DFT results

hcp nickel (P63/mmc, no. 194), (0001) surface, 12.3 Å thick film; PBE; near-Fermi-level density of states (DOS, window half-width ≈ 0.2 eV) 2.083 states/eV per atom; spin polarisation of the electronic states near the Fermi level -83.42 %; largest atomic spin magnetic moment 0.661 Bohr magnetons